{"formula": "Ni3Ti-type ZrPd3", "case": "r2SCAN structure", "xc": "DFT-r2SCAN", "G/A (ballistic) across (0001) [×10¹⁵ S/m²]": 0.285, "G/A (ballistic) across (10-10) [×10¹⁵ S/m²]": 0.201, "G/A (ballistic) across (11-20) [×10¹⁵ S/m²]": 0.198, "G/A (ballistic) across (10-11) [×10¹⁵ S/m²]": 0.211}
{"formula": "WSi2", "sg": "I4/mmm", "case": "randomly placed Si atoms on W sites, 3.2 per 100 lattice sites, or 10% of the W sites, atoms at rest, averaged over directions", "xc": "LDA + Kubo-Greenwood on PBEsol geometries", "remark": "not checked against measurements; the host has few or slow carriers, so it may be off severalfold", "ρ_res [μΩ-cm]": 268, "ratio of residual resistivity ρ0 to defect content [μΩ cm per % of sites]": 84}
{"formula": "an extra Ta atom in amorphous Ta75Si25", "case": "relaxed from the largest voids, mean over sites", "xc": "DFT-r2SCAN", "remark": "a learned potential made the glass", "Ta Bader charge at the local minimum [e]": 0.28, "VB(Ta), relaxed site [Å3]": 17.0, "atomic magnetic moment of Ta at a local energy minimum [Bohr magnetons]": 0.0, "d_min(Ta–X) at rest, X = any neighbouring atom [Å]": 2.59}
{"formula": "slab model of the monoclinic Hf0.5Zr0.5O2 (-111) surface (P21/c, free-standing, 6 cation layers)", "case": "Hf and Zr in alternate planes, bare, doped with 1 Ge for Hf per 44 Å² cell, dopants in the second cation layer", "xc": "one-shot HSE06 on r²SCAN+rVV10 orbitals and geometries", "remark": "the same calculation in r2SCAN+rVV10 missed its lab check", "segregation energy from the film's middle (negative if favorable) [eV per Ge]": -0.031}